Task: estimate the CHGNet 0.3.0 (machine-learned potential) result for FeHfGe [P-62m].
Answer: average volume per atom 15.5 Å³/atom

Task: estimate the r2SCAN+D3(BJ) result for Al4P2AsSb [R3m].
Answer: electron band mass 0.34 mₑ

Task: estimate the DFT-r2SCAN result for a neutral Ti-on-Sn antisite (site 1 of 2) in TiSn3O8 [C222] (36-atom cell).
Answer: calculated largest energy gap near the Fermi level 2.966 eV and calculated HOMO-LUMO gap 2.966 eV

Q: What does MACE-MPA-0 (machine-learned potential) give for Sn2Rh3La3Sb [Amm2]?
A: The bulk modulus B is 91 GPa.

Q: What does DFT-PBEsol give for the (11-20) surface of Ga3In2As5 [R3m] (film 8.3 angstroms in thickness)?
A: The valence band maximum below the vacuum level is 4.96 eV.

Task: estimate the PBE+D3(BJ) result for a two-dimensional (2D) nanosheet of Bi2Te2S [R-3m] (3-layer slab).
Answer: cleavage energy 0.42 J/m²

Task: estimate the DFT-r2SCAN result for the (11-20) surface of Sn2NiPtHf2 [R3m] (film 8.7 angstroms in thickness).
Answer: work function φ 4.32 eV

Q: What does DFT-r2SCAN give for N substituting for C (site 3 of 10) in TiSiC2 [Cm] (1 in 20)?
A: The unit-cell edge length a is 26.30 angstrom, the b is 3.195 angstrom, the lattice parameter c is 5.559 angstrom, the doped-site bond distance d_avg, averaged over the 4 nearest neighbours is 1.933 angstrom and the per-atom volume change ΔV/V0 is -0.519 %.

Task: estimate the DFT-PBE result for a neutral W vacancy in WGeSi [I4mm] (27-atom cell, from the pure elements).
Answer: ΔEf 2.09 eV

Q: What does DFT (LDA) give for a neutral Nb vacancy in ZrNbC2 [R-3m] (28-atom cell)?
A: The density of states within about 0.4 eV of the Fermi energy is 0.289 states/eV per atom.

Task: estimate the DFT-r2SCAN result for the (100) surface of CdBaPF [P4/nmm] (film 6.6 angstroms in thickness).
Answer: average nearest-neighbour interatomic distance 2.555 angstrom, distance between the top and bottom atomic planes of the slab 4.569 angstrom and separation of the closest pair of atoms 2.482 angstrom

Q: What does DFT-PBEsol give for the (100) surface of In4GaP5 [Imm2] (4.1 Å film)?
A: The surface energy γ is 0.58 J/m².

Task: estimate the DFT-PBEsol result for a slab cut parallel to the (10-10) plane of ZnO (roughly 8 angstroms thick).
Answer: unit-cell edge length a 3.232 angstrom, b 5.217 angstrom, average nearest-neighbour interatomic distance 1.903 angstrom and out-of-plane distance between the outermost atoms 6.604 angstrom

Q: What does DFT-r2SCAN give for a neutral Si monovacancy in Co4GeSi3 [R3] (simulation box of 32 atoms) (remark: doubtful: the moment doesn't fit the electron count, so bands are partly filled on this k-mesh)?
A: The cell spin magnetic moment is 5.555 μB and the maximum spin magnetic moment on a single atom is 0.953 μB.

Task: estimate the PET-OMat-S+D3(BJ) (machine-learned potential) result for a neutral Al antisite on the In site (site 1 of 3) in Al3In3As2Sb4 [P3m1] (48-atom supercell, elemental reference states).
Answer: ΔEf -0.14 eV

Task: estimate the DFT-r2SCAN result for an As dopant on a Te site in a sheet of MoTe2 (7.14% As substitution) (remark: doubtful).
Answer: work function φ 5.07 eV